With r²SCAN, we obtain for FeCo4Ni8 (space group C2/m) an electrons per atom (filled shells, Fe 3d) of 6.7, a band centre from the Fermi level (filled shells, Fe 3d) of -3.32 eV, an electrons per atom (filled shells, Co 3d) of 7.7, a band centre from the Fermi level (filled shells, Co 3d) of -2.85 eV, an electrons per atom (filled shells, Ni 3d) of 8.8 and a band centre from the Fermi level (filled shells, Ni 3d) of -2.37 eV.

Calculations on C4H6BF4LiO2 (space group P2_12_12_1) with r²SCAN+rVV10 yield an electrons per atom (filled shells, H 1s) of 0.7, a band centre from the valence band top (filled shells, H 1s) of -4.09 eV, an electrons per atom (filled shells, B 2p) of 0.8, a band centre from the valence band top (filled shells, B 2p) of -6.22 eV, an electrons per atom (filled shells, C 2p) of 2.7 and a band centre from the valence band top (filled shells, C 2p) of -3.77 eV.

With r²SCAN, we obtain for Ba3Rh2In2 (space group Pbcm) an electrons per atom (filled shells, In 5p) of 2.5 and a band centre from the Fermi level (filled shells, In 5p) of -1.61 eV.

With r²SCAN, we obtain for BaSrRu2O8 (space group R-3) an electrons per atom (filled shells, Ba 5p) of 5.9, a band centre from the valence band top (filled shells, Ba 5p) of -12.14 eV, an electrons per atom (filled shells, Ru 4d) of 5.4, a band centre from the valence band top (filled shells, Ru 4d) of -5.73 eV, an electrons per atom (filled shells, O 2p) of 4.8 and a band centre from the valence band top (filled shells, O 2p) of -3.80 eV.

With r²SCAN+rVV10, we obtain for Tl2InUTe4 (space group P2/m) an electrons per atom (filled shells, U 6d) of 2.2, an electrons per atom (filled shells, U 5f) of 3.1, a band centre from the Fermi level (filled shells, U 5f) of -0.57 eV, an electrons per atom (filled shells, Te 5s) of 1.7, a band centre from the Fermi level (filled shells, Te 5s) of -11.12 eV and an electrons per atom (filled shells, Te 5p) of 4.3.

Calculations on MoPd12Sn3 (space group P4/mmm) with r²SCAN yield an electrons per atom (filled shells, Mo 4d) of 5.0, a band centre from the Fermi level (filled shells, Mo 4d) of -2.93 eV, an electrons per atom (filled shells, Pd 4d) of 9.3, a band centre from the Fermi level (filled shells, Pd 4d) of -3.18 eV, an electrons per atom (filled shells, Sn 5s) of 1.4 and a band centre from the Fermi level (filled shells, Sn 5s) of -7.93 eV.

Calculations on Mg2InGa (space group Fm-3m) with r²SCAN yield an electrons per atom (filled shells, In 5s) of 1.5, a band centre from the Fermi level (filled shells, In 5s) of -5.53 eV, an electrons per atom (filled shells, In 5p) of 2.9, a band centre from the Fermi level (filled shells, In 5p) of -2.95 eV, an electrons per atom (filled shells, Ga 4s) of 1.7 and a band centre from the Fermi level (filled shells, Ga 4s) of -5.60 eV.

With r²SCAN+U, we obtain for TiAsO4 (space group Cm) an electrons per atom (filled shells, Ti 3d) of 1.9, a band centre from the valence band top (filled shells, Ti 3d) of -3.21 eV, an electrons per atom (filled shells, As 4s) of 0.9, a band centre from the valence band top (filled shells, As 4s) of -7.16 eV, an electrons per atom (filled shells, As 4p) of 1.4 and a band centre from the valence band top (filled shells, As 4p) of -4.07 eV.

With r²SCAN, we obtain for HfCu (space group P4mm) an electrons per atom (filled shells, Hf 5d) of 3.2, a band centre from the Fermi level (filled shells, Hf 5d) of -2.06 eV, an electrons per atom (filled shells, Cu 3d) of 9.7 and a band centre from the Fermi level (filled shells, Cu 3d) of -3.55 eV.

Calculations on Y3AlS6 (space group Cmc21) with r²SCAN yield an electrons per atom (filled shells, Y 4d) of 1.7, an electrons per atom (filled shells, Al 3p) of 1.6, an electrons per atom (filled shells, S 3p) of 4.8 and a band centre from the valence band top (filled shells, S 3p) of -1.96 eV.

With r²SCAN, we obtain for Rb4Nb2Si8O23 (space group P-1) an electrons per atom (filled shells, O 2p) of 5.1 and a band centre from the valence band top (filled shells, O 2p) of -2.59 eV.

With r²SCAN, we obtain for Cr3GaN (space group P-4m2) an electrons per atom (filled shells, Cr 3d) of 4.8, a band centre from the Fermi level (filled shells, Cr 3d) of -2.52 eV, an electrons per atom (filled shells, Ga 4s) of 1.2, a band centre from the Fermi level (filled shells, Ga 4s) of -7.53 eV, an electrons per atom (filled shells, Ga 4p) of 2.5 and a band centre from the Fermi level (filled shells, Ga 4p) of -3.20 eV.

With r²SCAN, we obtain for Y5Co3 (space group I4/mcm) an electrons per atom (filled shells, Y 4d) of 2.1, a band centre from the Fermi level (filled shells, Y 4d) of -1.58 eV, an electrons per atom (filled shells, Co 3d) of 7.9 and a band centre from the Fermi level (filled shells, Co 3d) of -1.82 eV.

Calculations on Ra2YbTaO6 (space group Fm-3m) with r²SCAN yield an electrons per atom (filled shells, O 2p) of 5.1 and a band centre from the valence band top (filled shells, O 2p) of -2.10 eV.

Calculations on FeAmTeO6 (space group P-31c) with r²SCAN+U yield an electrons per atom (filled shells, Te 5s) of 0.7, a band centre from the valence band top (filled shells, Te 5s) of -10.78 eV, an electrons per atom (filled shells, Te 5p) of 1.2, a band centre from the valence band top (filled shells, Te 5p) of -6.83 eV, an electrons per atom (filled shells, O 2p) of 5.0 and a band centre from the valence band top (filled shells, O 2p) of -4.05 eV.

With r²SCAN+rVV10, we obtain for LaYBiAs (space group R3m) an electrons per atom (filled shells, La 5d) of 2.0, an electrons per atom (filled shells, La 4f) of 0.2, a band centre from the Fermi level (filled shells, La 4f) of -1.44 eV, an electrons per atom (filled shells, Y 4d) of 1.9, an electrons per atom (filled shells, Bi 6s) of 1.6 and a band centre from the Fermi level (filled shells, Bi 6s) of -10.32 eV.

With r²SCAN, we obtain for potassium hexahydroxoplumbate(IV) (K2Pb(OH)6) (space group R-3) an electrons per atom (filled shells, O 2p) of 5.0, a band centre from the valence band top (filled shells, O 2p) of -1.88 eV, an electrons per atom (filled shells, H 1s) of 0.3 and a band centre from the valence band top (filled shells, H 1s) of -4.66 eV.

Calculations on LaBi2Sb2 (space group Cmcm) with r²SCAN+rVV10 yield an electrons per atom (filled shells, La 5d) of 2.2, an electrons per atom (filled shells, La 4f) of 0.2, a band centre from the Fermi level (filled shells, La 4f) of -1.52 eV, an electrons per atom (filled shells, Bi 6s) of 1.9, a band centre from the Fermi level (filled shells, Bi 6s) of -11.04 eV and an electrons per atom (filled shells, Bi 6p) of 3.0.

Calculations on C16H8Cl2N6NiO4 (space group P-1) with r²SCAN+rVV10 yield an electrons per atom (filled shells, Ni 3d) of 8.3, a band centre from the valence band top (filled shells, Ni 3d) of -1.61 eV, an electrons per atom (filled shells, C 2p) of 2.4, a band centre from the valence band top (filled shells, C 2p) of -5.99 eV, an electrons per atom (filled shells, O 2p) of 4.5 and a band centre from the valence band top (filled shells, O 2p) of -4.43 eV.

With r²SCAN+rVV10, we obtain for CsNaPdSb2 (space group Cmcm) an electrons per atom (filled shells, Cs 5p) of 6.0, a band centre from the valence band top (filled shells, Cs 5p) of -9.24 eV, an electrons per atom (filled shells, Pd 4d) of 9.4, a band centre from the valence band top (filled shells, Pd 4d) of -2.48 eV, an electrons per atom (filled shells, Sb 5s) of 1.7 and a band centre from the valence band top (filled shells, Sb 5s) of -8.88 eV.

Calculations on K2ZrW3O12 (space group R-3m) with r²SCAN yield an electrons per atom (filled shells, K 3p) of 6.0, a band centre from the valence band top (filled shells, K 3p) of -11.96 eV, an electrons per atom (filled shells, Zr 4d) of 1.7, a band centre from the valence band top (filled shells, Zr 4d) of -2.73 eV, an electrons per atom (filled shells, W 5d) of 3.0 and a band centre from the valence band top (filled shells, W 5d) of -4.09 eV.

Calculations on CaPt2AlGe (space group P4/nmm) with r²SCAN yield an electrons per atom (filled shells, Pt 5d) of 9.1, a band centre from the Fermi level (filled shells, Pt 5d) of -4.03 eV, an electrons per atom (filled shells, Al 3p) of 2.3, a band centre from the Fermi level (filled shells, Al 3p) of -3.69 eV, an electrons per atom (filled shells, Ge 4s) of 1.5 and a band centre from the Fermi level (filled shells, Ge 4s) of -9.40 eV.

With r²SCAN+rVV10, we obtain for CaAl2Br8 (space group C2/m) an electrons per atom (filled shells, Al 3p) of 1.6, an electrons per atom (filled shells, Br 4p) of 5.4 and a band centre from the valence band top (filled shells, Br 4p) of -1.46 eV.

With r²SCAN, we obtain for Pb2As3O6Br (space group P21/m) an electrons per atom (filled shells, As 4p) of 1.7, a band centre from the valence band top (filled shells, As 4p) of -3.84 eV, an electrons per atom (filled shells, O 2p) of 4.9, a band centre from the valence band top (filled shells, O 2p) of -3.28 eV, an electrons per atom (filled shells, Br 4p) of 5.5 and a band centre from the valence band top (filled shells, Br 4p) of -1.08 eV.